First-principles data

atomic O on bare beta-Ga2O3(010) (adsorbate surface density 0.73 × 10¹⁸ m⁻²) was studied in r²SCAN+rVV10 (remark: the gap nearly closes, so it's sensitive to the cell and method; the surface is metastable, as it has a lower form), where its non-local dispersion part of the adsorption energy equals -0.06 eV, its change in zero-point vibrational energy on adsorption equals 0.06 eV and its maximum adsorbate vibrational wavenumber (harmonic approximation) equals 516 cm^-1.

Within r²SCAN+rVV10, F2 adsorbed on bare InP(110) (coverage 0.68 per nm², reacted: split into F (on P) and F (on In), 1 F-F bond opened) is found to have a non-local dispersion part of the adsorption energy of -0.07 eV.

SOCl2/c-TaN(100), clean surface, distorted (coverage 0.65 per nm², reacted: split into SO (on Ta) and 2 × Cl (on Ta), 2 S-Cl bonds opened) was studied in r²SCAN+rVV10 (remark: distant slab atoms move, so it may depend on the cell's size; the thin slab distorts; the surface is metastable, as it has a lower form), where its non-local dispersion part of the adsorption energy equals -0.44 eV.

Within r²SCAN+rVV10, XeF2/NH-terminated TiN(111), NH filling the next N layer (coverage 1.08 per nm², reacted: split into Xe (unbound) and 2 × F (on Ti), 2 Xe-F bonds opened) (remark: an idealized termination) is found to have a non-local dispersion part of the adsorption energy of -0.10 eV.

HCl on pristine hexagonal wurtzite ZnO(10-10) (coverage 0.75 per nm², reacted: split into Cl (on Zn) and H (on O), 1 Cl-H bond opened) was studied in r²SCAN+rVV10, where its non-local dispersion part of the adsorption energy equals -0.14 eV.

Within r²SCAN+rVV10, atomic H adsorbed on bare bixbyite In2O3(111) (adsorbate surface density 0.56 × 10¹⁸ m⁻²) (remark: a self-trapped state could be lower; the gap nearly closes, so it's sensitive to the cell and method) is found to have a non-local dispersion part of the adsorption energy of -0.06 eV, a change in zero-point vibrational energy on adsorption of 0.31 eV and a maximum adsorbate vibrational wavenumber (harmonic approximation) of 3685 cm^-1.

HF on the bare (001) surface of anatase TiO2 (coverage 0.78 per nm², reacted: split into F (on Ti) and H (on O), 1 F-H bond opened) was studied in r²SCAN+rVV10 (remark: the real surface's reconstruction is left out), where its non-local dispersion part of the adsorption energy equals -0.04 eV.

SiH2 adsorbate on dimerized Si0.5Ge0.5(100), 2×1 reconstruction, every dimer atom carrying exactly one H (coverage 0.82 per nm², reacted: its Si on 1 Ge and 1 Si, inserted into a surface bond, and in the surface 1 Ge-Si bond opened) was studied in r²SCAN+rVV10 (remark: one random arrangement of the alloy), where its non-local dispersion part of the adsorption energy equals -0.16 eV.

Br2 adsorbed on the Ru(0001)(2×2)-O surface with O in hcp hollows at 1/4 ML (coverage 0.99 per nm², reacted: split into 2 × Br (on Ru), 1 Br-Br bond opened) was studied in r²SCAN+rVV10, where its non-local dispersion part of the adsorption energy equals -0.50 eV.

adsorbed Br2 on bare Mo(110) (coverage 0.89 per nm², reacted: split into 2 × Br (on Mo), 1 Br-Br bond opened) was studied in r²SCAN+rVV10, where its non-local dispersion part of the adsorption energy equals -0.40 eV.

adsorbed GeH4 on bare Pt(111) (coverage 0.94 per nm², reacted: split into GeH (on Pt) and 3 × H (on Pt), 3 Ge-H bonds opened) was studied in r²SCAN+rVV10, where its non-local dispersion part of the adsorption energy equals -0.35 eV.